At the PBE+D3(BJ) level, NbWSe4 (P-6m2) shows a density of states within about 0.2 eV of the Fermi energy of 0.458 states/eV per atom.